{"compound": "SiH2(NHtBu)2 adsorbed on hydroxylated α-Al2O3(0001), with 15.3 bridging OH per nm²", "system": "coverage 0.73 × 10¹⁴ cm⁻², molecular state", "method": "r²SCAN+rVV10", "remark": "not checked against measurements", "adsorption energy (negative if bound) [eV]": -0.99}
{"compound": "AlMe2Cl adsorbed on α-cristobalite SiO2(101) with 4.9 Cl per nm²", "system": "coverage 0.61 × 10¹⁴ cm⁻², molecular state", "method": "r²SCAN+rVV10", "remark": "not checked against measurements; counts from the monomer, though the vapour can be largely dimers; at best metastable, as a reacted form is lower in r2SCAN+rVV10", "adsorption energy (negative if bound) [eV]": -0.49}